Calculated properties

r2SCAN+rVV10 gives the reaction C-H* + RuO4 → C-(RuO4·H)* at a full inhibitor layer of methanesulfonic acid (bound by MeSO3H + OH* → CH3SO3* + H2O; 0.7 per nm²) on methylated amorphous SiO2 with 2.8 × 10¹⁴ Si-CH3/cm² and 1.4 × 10¹⁴ OH/cm² (SiOCH model) (lateral cell area: 1.45 nm²) (remark: one patch of a glass that a learned potential made; the slab may have a lower form) a TS bond length of the reacting H–O pair of 1.13 Å, a TS bond length of the reacting O–C pair of 2.23 Å and a TS bond length of the reacting C–H pair of 1.47 Å.
PBE0-D3(BJ)/SMD//B3LYP-D4 with no outer waters predicts that the aqueous conversion of [V(NH3)(H2O)5]³⁺ (octahedral, triplet) to [V(NH3)(H2O)6]³⁺ (capped octahedral, triplet) (equation balanced using liquid H2O) (remark: not checked against measurements) has a ΔG°(25 °C) of 37.0 kJ mol⁻¹.
LDA gives AlN (wurtzite), In content 33.3% of cation sites ((0001) film, biaxial strain ε = +2%, one quasi-random cation arrangement in an Al32In16N48 cell) (remark: the same calculation in r2SCAN+rVV10 missed its lab check) a squared thickness-mode coupling factor k_t² of 9.4 %.
ωB97M-V//ωB97X-D3(BJ) predicts that gaseous AsH2AsH (remark: not checked against measurements) has an adiabatic electron affinity (AEA) of 1.51 eV.
HSE06 + Boltzmann transport with a constant mean free path gives Y6Pt13Ga4 (space group Im-3m, #229) (r²SCAN geometry) (remark: the same calculation in r2SCAN missed its lab check; the mean Hall coefficient's sign depends on the scattering that is assumed) an apparent carrier density 1/(e·abs(⟨RH⟩)) at 295 K of 3.16 ×10²² cm⁻³ and a Hall mobility per nm of mean free path at 295 K of 0.627 cm²/Vs.
r2SCAN gives zinc blende Ga0.75Sc0.25N with O on 6.25% of the anion sites and compensating vacancies on 2.08% of the cation sites (stress-free, one quasi-random Ga35Sc12N45O3 cell) (remark: the same calculation in HSE06 missed its lab check) a computed band gap (counting any defect levels) of 1.90 eV.
RPBE//rev-vdW-DF2 predicts that the reaction MoO2Cl2(g) + 5 SiH2I2(g) → MoSi2(s) + SiCl2(g) + 2 SiO(g) + 5 H2(g) + 10 I(g) (remark: this method missed its lab check, putting depositions too far uphill) has an electronic contribution to the reaction energy of 18.45 eV, a free energy of reaction, ΔGr, at 200 °C and a partial pressure of 1 bar for each gas of 12.17 eV, a free energy of reaction, ΔGr, at 300 °C and a partial pressure of 1 bar for each gas of 10.90 eV and a free energy of reaction, ΔGr, at 400 °C and a partial pressure of 1 bar for each gas of 9.64 eV.
r2SCAN-D4//ωB97X-D3(BJ) gives gaseous Ir(MeCp)(cod) (name: (1,5-cyclooctadiene)(methylcyclopentadienyl)iridium) (remark: not checked against measurements; the ion is at best metastable) an adiabatic electron affinity (AEA) of -0.53 eV and an anion VDE of 0.33 eV.
LAK on r2SCAN geometries predicts that an O atom (bonded to 2 In and 1 Ga; 2.70 Å from the defect) at an O vacancy holding two H (charge +2; as one H on metal and a hydroxyl; the missing O was bonded to 1 In and 2 Ga; nearest metals Ga at 1.8 Å, In at 2.1 Å, Ga at 2.2 Å, In at 3.3 Å and Ga at 3.6 Å) in amorphous In-Ga-O with In:Ga = 1:2 (remark: such values missed their lab check; a learned potential made the glass; the structure isn't a minimum in HSE06) has an electric quadrupole coupling constant C_Q of the O-17 nucleus of 4.52 MHz.
r2SCAN + transition-state theory predicts that oxygen vacancy in amorphous mixed In–Ga oxide, metal ratio In:Ga = 1:5 (180-atom supercell, sample 1) (remark: a learned potential made the glass; not checked against measurements) has a lg(D / cm² s⁻¹) at 100 °C for q = +2 of -22.7, a lg(D / cm² s⁻¹) at 200 °C for q = +2 of -18.2, a lg(D / cm² s⁻¹) at 300 °C for q = +2 of -15.3 and a lg(D / cm² s⁻¹) at 400 °C for q = +2 of -13.3.
optB88-vdW//rev-vdW-DF2 gives Al–ligand bond scission on Al-terminated Al3Ti(110) (Al(N(CH3)2)Cl2* → AlCl2* + N(CH3)2*) (remark: this method puts whole depositions too far uphill) a reaction energy E_rxn, non-interacting separate adsorbates of 0.36 eV.
LAK on r2SCAN geometries gives an In atom (with a share of the trapped electrons; neighbours O at 2.20, 2.20, 2.25 and 2.31 Å; nearest metal In at 2.99 Å; 1.68 Å from the defect) at an O vacancy (charge 0; the missing O was bonded to 3 In; nearest metals In at 1.7 Å, In at 2.1 Å, In at 2.1 Å, In at 3.1 Å and In at 3.6 Å) in amorphous InGaZnO_x (In/Ga/Zn molar ratio 10/1/1) (remark: such values missed their lab check, which had only other elements; a learned potential made the glass) a QCC C_Q for In-115 of 238 MHz and a quadrupolar asymmetry of 0.78.
DD-PBE0 on HSE06 geometries predicts that the C(i)-Ga(Si) complex in diamond cubic silicon (charge 0, spin 1/2, about C2v symmetry, nucleus: Si with 1 Ga at 2.32 Å and 3 Si at 2.33 to 2.34 Å, 3.51 Å from the atom with the most spin, mean of 2 alike) (remark: the isotropic part lacks core polarization) has an isotropic hyperfine constant a(²⁹Si) of -40.0 MHz and a ²⁹Si anisotropic hyperfine parameter b (with A∥ = a + 2b) of -4.78 MHz.
optB88-vdW//r2SCAN+rVV10 gives the reaction O-H* + Mo(NtBu)2(NMe2)2 → O-Mo(NtBu)2(NMe2)* + HNMe2 (Mo(NtBu)2(NMe2)2 = bis(tert-butylimido)bis(dimethylamido)molybdenum) on amorphous Al2O3 with 7.2 OH/nm² (lateral cell area: 2.22 nm²) (remark: not checked against measurements; one patch of a glass that a learned potential made; the path is probably at a poor site; the slab has a lower form) a reaction energy to the adsorbed products, relative to the separated reactants of -1.48 eV, a net reaction energy with reactants and products at infinite separation of -0.30 eV and a desorption energy of the gaseous by-product of 1.18 eV.
DD-r2SCAN + one-dimensional multiphonon theory with HSE06 coupling predicts that the point defect N(O) in IGZO (space group P2/m, #10) (ordered cation arrangement, at the O site with 3 In and 1 Zn nearest neighbours, mean distance 2.12 Å, net magnetization 1 μB in charge state +4 and 2 μB in charge state +3, metastable structure in charge state +3) (remark: it has rearranged away from the named sites; one charge is never the lowest (negative U); an unsure charge correction; from an extrapolated curve; near or past the s-wave limit, so it only shows fast capture; such values missed their lab check badly, and real capture can be far faster) has an electron capture cross section by direct multiphonon emission at 300 K for the defect in charge state +4 of 2.1e-11 cm².
ωB97X-D3(BJ) gives gaseous GeMe(OMe)⁺ (doublet, cation of: methoxo(methyl)germanium) a Hirshfeld charge on Ge of 0.76 e, a Hirshfeld fragment charge of the CH3 ligand of 0.19 e, a Hirshfeld charge on the methoxy ligand of 0.05 e, a Ge Hirshfeld spin population of 0.57, a Hirshfeld spin population on CH₃ of 0.28 and a sum of Hirshfeld atomic spin populations over the methoxo ligand of 0.16.
r2SCAN+rVV10//rev-vdW-DF2 predicts that Rh(cyclo[C(CHCH3)CHCHCHCH]) adsorbed on Rh(111) (remark: the same calculation in rev-vdW-DF2 missed its lab check; the slab's lower magnetic state isn't used) has a formation energy relative to Rh(s), CH4(g) and H2(g) of 6.78 eV.
PBEsol predicts that Er-doped tetragonal (P42/nmc) HfO2 with Er on 6.25% of cation sites and compensating vacancies on 1.56% of O sites (epitaxially strained to the (111) plane of the polar phase at +2% biaxial strain, in its own lowest-energy orientation, single Hf30Er2O63 SQS) (remark: the same calculation in r2SCAN+rVV10 missed its lab check; the tetragonal cell is distorted, and is tetragonal only on average) has a mean static relative permittivity at constant strain of 28.3, a strain-clamped static relative permittivity normal to the film, c axis at about 55° to the normal of 25.1, a smallest eigenvalue of the static εr tensor at zero strain change of 20.5, an intermediate principal static dielectric constant at constant strain of 29.4 and a greatest principal value of the static relative permittivity tensor at zero strain change of 34.9.
r2SCAN+rVV10//rev-vdW-DF2 gives NH overlayer on Co(0001) (simulation cell of 0.85 nm² in the surface plane) (remark: not checked against measurements; lies above a mixture of thinner and denser layers in rev-vdW-DF2; its magnetic state may differ from rev-vdW-DF2's) an E_f per adsorbate at 10.6 nm⁻² (average, referenced to NH3(g) and H2(g)) of 0.15 eV.
r2SCAN gives the (115)[1-10] symmetric tilt grain boundary in C11b WSi2 (remark: not checked against measurements) a grain boundary energy (γgb) of 2.174 J m-2 and an excess volume per unit area of 0.29 Å.
harmonic transition-state theory on optB88-vdW//rev-vdW-DF2 gives the reaction Ru(EtCp)(dmpd)* → Ru(CH3C(CH)CHC(CH2)CH3)(EtCp)* + H* on Ru(0001) precovered with 0.6 dmpd per nm² (1.59 nm² cell, dmpd: 2,4-dimethylpentadienyl) (remark: the same calculation in rev-vdW-DF2 missed its lab check on clean surfaces' barriers; any barrier to entering the layer is left out; may be too fast, as any rise to the separated fragments isn't counted) a log10 of the reactive sticking probability at 300 °C, assuming no blocking by the layer of 0.0.
ωB97M-V/C-PCM//B3LYP-D4 predicts that the aqueous cleavage of the Si-O bond of Si(OH)2F-OSiH3 (a cluster model of SiO2) by HF with acetic acid (3 further explicit waters, etchant at 1 mol/L, its parts already together, associative path) (remark: this method missed its lab check) has a complexation free energy at 25 °C (reactant complex minus separated reactants) of 29.9 kJ mol⁻¹, a Gibbs free energy change at 25 °C from the separated reactants to transition state 1 (Si-F bond-forming step) of 51.5 kJ mol⁻¹, a ΔG of the first intermediate (adduct) vs. separated reactants at 25 °C of 21.1 kJ mol⁻¹, a Gibbs free energy change from the isolated reactants to the second transition state (hydrogen transfer) at 25 °C of 38.3 kJ mol⁻¹, a ΔG(IM2) relative to isolated reactants (adduct, T = 25 °C) of 34.2 kJ mol⁻¹ and a G_rel of the 3rd TS (Si-O bond-breaking step, T = 25 °C, zero at isolated reactants) of 31.8 kJ mol⁻¹.
transition-state theory with Eckart tunneling on PBE0-D3(BJ)//ωB97X-D3(BJ) gives the gas-phase ligand exchange TiI4 + Si2H6 → TiHI3 + SiH3SiH2I (remark: not checked against measurements) a log10 of the high-pressure-limit rate constant (cm³ molecule⁻¹ s⁻¹) at 100 °C of -26.7, a log10 of the high-pressure-limit rate constant (cm³ molecule⁻¹ s⁻¹) at 200 °C of -24.1, a log10 of the high-pressure-limit rate constant (cm³ molecule⁻¹ s⁻¹) at 300 °C of -22.4 and a log10 of the high-pressure-limit rate constant (cm³ molecule⁻¹ s⁻¹) at 400 °C of -21.1.
r2SCAN on HSE06 geometries gives the N(O)-N(O) complex in baddeleyite-type hafnium oxide (charge +2, spin 1, on the O site with 3 Hf at a mean 2.08 Å and the O site with 3 Hf at a mean 2.08 Å, about C1 symmetry, nucleus: N with 1 N at 1.27 Å and 3 Hf at 2.26 to 2.35 Å, part of the defect, 1.27 Å from the atom with the most spin) a ¹⁴N quadrupole coupling constant e²qQ/h of -1.70 MHz and a Voronoi spin population of the atom of 0.733 electrons.